Computed values

[LAK] Sn3TeSe5 [R3]: theoretical smallest direct gap = 1.034 eV
[QSGW] KLaZrTiO₆ [F-43m]: theoretical smallest direct gap = 4.769 eV